* Al2 Rh1 Ru2 Ta1 (P4mm), neutral missing Ta atom (V(Ta)) (8-fold site), supercell size: 48 atoms, reference: pure elements: PET-MAD-S 1.6 (machine-learned potential) defect formation energy 4.1 eV
* Cr4GeSe8 (F-43m), neutral Se vacancy (3-fold site), 26-atom cell, from the pure elements: PET-OMat-S (machine-learned potential) defect formation energy 1.9 eV
* Se10 Sn3 Zr2 (C2/m), neutral interstitial Zr (Zr(i)), supercell size: 30 atoms, reference: pure elements: MACE-MPA-0+D3(BJ) (machine-learned potential) defect formation energy -3.2 eV
* B1 Ga2 La1 Ru2 (P4/mmm), neutral missing Ga atom (V(Ga)), supercell size: 24 atoms, reference: pure elements: GGA-PBEsol defect formation energy 2.8 eV
* Na2B2Se7 (P-1), neutral B vacancy, 44-atom cell, from the pure elements: HSE defect formation energy 2.4 eV
* Al2 Cu4 Mn1 Zn1 (P4/mmm), neutral missing Al atom (V(Al)) (next to 8 Cu and 4 Mn), supercell size: 32 atoms, reference: pure elements: GGA-PBEsol defect formation energy 2.5 eV
* Ba6 Ga1 Sb2 (P31m), neutral interstitial Ga (Ga(i)), supercell size: 27 atoms, reference: pure elements: PET-OMat-S (machine-learned potential) defect formation energy -0.3 eV
* In1 S4 Sc2 (I4_1/amd), neutral missing In atom (V(In)), supercell size: 28 atoms, reference: pure elements: GGA-PBEsol defect formation energy -0.3 eV